{"compound": "cubic rhodium", "space_group": "Fm-3m, no. 225", "system": "interstitial C atom, under 1 bar each of CH4 and H2, if no compound forms", "method": "r2SCAN", "remark": "this method missed its lab check on heats of solution", "log₁₀ c_eq (dissolved C atoms per host atom, T = 100 °C)": -20.8, "log₁₀ c_eq (dissolved C atoms per host atom, T = 400 °C)": -9.2, "log₁₀ c_eq (dissolved C atoms per host atom, T = 800 °C)": -3.6}
{"compound": "bare α-Al2O3(0001)", "system": "gain peak (mostly the rock of CH3 bonded to N; the lower in wavenumber of 2 such) in the infrared difference spectrum (after less before, reacting groups only, field normal to the surface, 20 cm-1 line width) of the step SiMe3(NMe2) → SiMe3* + NMe2*, 1.4 nm² cell", "method": "r2SCAN+rVV10", "remark": "such values missed their lab check in r2SCAN+rVV10; the product may have lower forms", "harmonic frequency [cm-1]": 1156}
{"compound": "the reaction Si(CH3)(CHCH2)* → SiCHCH2* + CH3* on Al-terminated θ-CuAl2(001)", "method": "harmonic transition-state theory on optB88-vdW//rev-vdW-DF2", "remark": "the same calculation in rev-vdW-DF2 missed its lab check on barriers", "log10 k_fwd (s⁻¹) at 200 °C": -0.7, "log10 k_fwd (s⁻¹) at 300 °C": 1.6, "log10 k_fwd (s⁻¹) at 400 °C": 3.3, "log10 k_b (s⁻¹ per site, unit coverages) at 300 °C": 5.4}
{"compound": "bare TiN(100) surface", "system": "reaction Hthd → C11H19O2* + H* (by C-H scission, with the H going to the surface's N; Hthd = 2,2,6,6-tetramethyl-3,5-heptanedione (enol)), 1.78 nm² cell", "method": "RPBE//r2SCAN+rVV10", "remark": "not checked against measurements", "ΔE, separated reactants → adsorbed products [eV]": 2.26}